DFT results

compound  space group  functional  remark  result  expt.
B1 Co1 Nb1  P-62m  r2SCAN  -  largest atomic moment 1.21 μB; magnetisation 0.00 T; size of the spin polarisation at Fermi level 0.0 %; lead of parallel spins over the best other order -25 meV per magnetic atom  -
Mn1 Nb1 O6 Pb2  Cm  r²SCAN+U  -  density 8.34 g/cm³; energy above competing phases 42 meV/atom  -
Co4GeSi3  R3  PBE  -  density 7.24 g/cm³; energy above competing phases 24 meV/atom; cohesive energy 5.17 eV/atom; states at Fermi level 0.20 per eV per atom  -
Ge2 Pt1 Sc3  Pnma  the learned potential PET-MAD, at its own relaxed structure and not DFT's  -  volume in a learned potential, at its own relaxed structure 19.80 Å³ per atom; formation energy in a learned potential, at its own relaxed structures -1.035 eV per atom; energy above rivals in a learned potential, at its own relaxed structures 42 meV per atom  -
Au1 O1 Tl1  Cmmm  rev-vdW-DF2  -  density 8.08 g/cm³; energy above competing phases 199 meV/atom  -
Hf3 Sb1  Pm-3n  PBE  -  calculated band gap 0.00 eV  -
I6 Mn1 V1  Fdd2  r²SCAN+rVV10  -  formation energy -0.63 eV/atom  -
Al2Se3  Cc  HSEsol  -  calculated band gap 2.87 eV  Al2Se3 (α): band gap = 3.1 eV
Al1 C1 O1 Tm1  P63mc  r2SCAN  -  volume 12.8 Å³/atom  -
Er1 Ir3 Si2  Imma  PBE  4f levels left out  calculated band gap 0.00 eV  -
ScZrBi  I4/mmm  r2SCAN  -  volume 24.3 Å³/atom  -
CsCdScS3  R3m  HSE06  -  calculated band gap 2.76 eV  -
La3 Pb1  Pm-3m  r2SCAN  -  volume 32.9 Å³/atom  -
Ga2 O12 Te2 Zn3  C2  PBE  -  calculated band gap 1.76 eV  -
Co1 Ni1 Ta4  I422  r2SCAN  -  net magnetic moment 0.00 μB/atom  -
PbTa(BF4)F6  P1  r²SCAN+rVV10  -  formation energy -3.19 eV/atom  -
SrMnTc2O6  Pmc21  r²SCAN+U  -  net magnetic moment 0.00 μB/atom  -
Nb1 S2 Ti1  P-3m1  PBE  -  volume 15.2 Å³/atom  -
Al1 Ge1 Y1  Cmcm  r2SCAN  -  bulk modulus 88 GPa  -
In1 O4 Pa1  C2/c  DD-r²SCANH with spin-orbit coupling  -  excess of the least direct gap over the band gap by DD-r2SCANH 0.06 eV  -
ordered Li2Sr0.5Ca2.5  R-3m  PBE+D3  -  net magnetic moment 0.00 μB/atom  -
YSb3F12  Cm  r²SCAN+D3  -  formation energy -2.94 eV/atom  -
TlF3  Pnma  r2SCAN  -  formation energy -2.01 eV/atom  formation enthalpy = -136.9 kcal/mol (298 K)
Co1 Na4 O3  Cc  r2SCAN  -  formation energy -1.39 eV/atom  -